Computed values

| Compound | Space group | System | Functional | Remark | Result |
|---|---|---|---|---|---|
| Hf₅ZrN₃ | C2/m | (010) face | DFT (r2SCAN) | - | work function 3.57 eV |
| TaIr₂Zn | I4/mmm | - | DFT (r2SCAN) | - | density 17.67 g/cm³; energy above competing phases -59 meV/atom; cohesive energy 6.56 eV/atom; states at Fermi level 0.25 per eV per atom |
| magnesium hafnate (MgHfO₃) | R3c | (11-20) face | HSE06, as a correction to r²SCAN+rVV10 | about 0.4 eV less on a face of like energy | ionisation energy by HSE06 8.39 eV; electron affinity by HSE06 at the most stable face 1.42 eV |
| CuPt-ordered GaAlAs₂ | R3m | - | DFT (r2SCAN) | - | energy of formation -0.54 eV per atom |
| Cs₂LiSbCl₆ | Fm-3m | - | r²SCAN+rVV10 | - | volume 28.2 Å³ per atom |
| Al5C3N | P63/mmc | neutral N vacancy | DFT (r2SCAN) | - | change of the net moment by a vacancy 0.00 μB |
| Pt₆InSn | Fm-3m | - | DFT (r2SCAN) | - | net moment 0.00 μB per atom |
| Sc₂MgHf | R-3m | - | DFT (r2SCAN) | - | calculated band gap 0.00 eV |
| CuNbS₂ | P6₃mc | - | DFT (r2SCAN) | - | volume 16.4 Å³ per atom |
| SrGa2Sb2O7 | R32 | - | hybrid DFT (HSE06) | - | calculated least direct gap 4.56 eV; calculated band gap with spin-orbit coupling 4.26 eV |
| Zn₂TeS | P-4m2 | (112) face | r²SCAN+rVV10 | - | semilocal electron affinity 4.10 eV; semilocal ionisation energy 5.49 eV |
| PbHf(BO3)2 | R-3 | - | DFT (r2SCAN) | without LO-TO splitting | top optical phonon 1250 cm⁻¹ |
| Sc₂WO₆ | P4₂/mnm | (110) face | DFT (r2SCAN) | - | surface energy 0.94 J/m² |
| MgNi₂Ga | Fm-3m | NSP calculation | DFT (r2SCAN) | - | energy of formation -0.30 eV per atom |
| Pt6Cu2Al | P42/mnm | - | DFT (r2SCAN) | - | net moment 0.00 μB per atom |
| Au₂TiAl | Fm-3m | (111) face | DFT (r2SCAN) | - | work function 4.63 eV |
| CdZn₁₅Ge₁₆O₄₈ | R3 | - | r²SCANh | - | volume 9.9 Å³ per atom |
| Sr4Ti3O10 | I4/mmm | - | HSE06 (on a learned potential's structures, which DFT didn't relax again where its forces were small, with any size correction from that potential's own relaxations, and in HSE06's lattice) | - | migration barrier for interstitial Cu along the easiest path, by HSE06 0.151 eV |
| W₁₅Ru₄₈Al | Fmm2 | - | DFT (r2SCAN) | - | energy of formation -0.06 eV per atom |
| Hg₈Cd₃AuTe₈S₄ | Cm | - | r²SCAN+rVV10 | - | volume 30.7 Å³ per atom |
| Y5Ga3 | P63/mcm | - | DFT (r2SCAN) | - | net moment 0.11 μB per atom |
| ScZr₃N₄ | Cmmm | - | DFT (r2SCAN) | - | net moment 0.00 μB per atom |
| Y₈NbPd₇Bi₈ | F-43m | - | DFT (r2SCAN) | - | net moment 0.00 μB per atom |
| MgSc₁₆Ge₇Se₃₂ | P-43m | - | HSEsol | - | volume 25.0 Å³ per atom |